First-principles data

Sr2UO2N2 (space group I4/mmm) by r²SCAN -> hole effective mass in the ab plane 0.33 m0